Calculated properties

At the HSE06 level, Cr substituting for Ru in Ru2B3 in P63/mmc (1 in 16) shows a near-Fermi-level density of states (DOS, window half-width ≈ 0.4 eV) of 0.171 states/eV per atom.
According to PBEsol, Co₃Pd₃Ni in R3m, rhombohedral has a net spin moment of 1.0 μ_B/atom.